PBEsol gives O diffusion along the Σ5(310)[001] symmetric tilt GB in bcc Nb (remark: the same calculation in r2SCAN missed its lab check) a ΔE for moving the solute from its most stable bulk Nb site to the segregation site (negative = downhill) of -0.21 eV.